Calculated properties

- Cr2BrCl5, sheet: PW91 (remark: doubtful: the cell and its end members may not have kept one structure) E_mix (reference: CrCl3 and CrBr3 sheets of the same type) 2.025 meV per atom